Simulation summary

B1 MgO, V_O-Ti_Mg complex, charge state -1, S = 3/2, approximately C_4v symmetry; HSE06; total spin population on the Mg atoms 0.45 electrons; total spin population on the O atoms 0.37 electrons; total spin population on the Ti atoms 2.18 electrons